1. ZrO2(-111) (monoclinic, clean surface), surface Zr atom (bonded to 6 O, and to O of the adsorbate; 0.8 Å below the adsorbate-free surface's top heavy atom; one of 2 alike) beside reacted H2O2 (split into HO2 (on Zr) and H (on O)), areal coverage of 0.75 per square nanometer: r²SCAN on r²SCAN+rVV10 geometries (remark: other products may be lower) Bader charge of Zr (ground state) 2.65 e, Bader charge of Zr (with the core hole, counting its charge) 2.70 e, range of the initial-state Zr 3d5/2 shifts over the like atoms (highest less lowest) 0.11 eV